crystal; space group; system; functional; remark; result
AuNO₂F₆; No. 10; P = 1 GPa; HSE06+D3(BJ); -; lowest optical phonon at the zone centre (negative if imaginary) 43.80 cm⁻¹
CdHgSe₂; No. 8; biaxially strained by +0.75% in the (001) plane; MS2; doubtful: the gap is so narrow that the bands may be crossed or inverted; computed band gap 0.05 eV
Al₂SbAs; No. 123; -; HSE06 hybrid DFT; -; "density of states within about 0.2 eV of the Fermi level 0.385 states/eV per atom; mean Fermi velocity 7.583 10⁵ m/s"
Ag₁₀PtAu; No. 69; (100) in-plane biaxial strain of +3%, no out-of-plane cell relaxation; EAM (force field); -; "energy relative to the unstrained cell 19.04 meV/atom; mean in-plane stress, positive in tension 5.529 GPa"
NaAlS2; R-3m; -; GGA-PBEsol; doubtful; hole mass (harmonic mean over directions) 0.741 m_e
ZnSnSb₂; No. 122; biaxially strained by +0.75% in the (110) plane; HSE06 hybrid DFT; -; volume 32.1 Å³/atom
MgGa₂Ge; No. 123; -; PBEsol+D3(BJ); -; density of states within about 0.2 eV of the Fermi level 0.398 states/eV per atom
Ba₂FeO₂F₂; No. 139; at the lattice parameters of Sr₂FeO₂F₂; HSE03; doubtful; computed band gap 1.44 eV